Simulation summary

HSEsol predicts that NaGaGeSe4 (I-4) has a theoretical smallest direct gap of 3.15 eV, a crystallographic density D_x of 4.31 g cm⁻³ and a formation energy with respect to competing phases of 22 meV atom⁻¹. hybrid DFT (HSE06) gives CaSO4 (P6222) a theoretical smallest direct gap of 7.60 eV.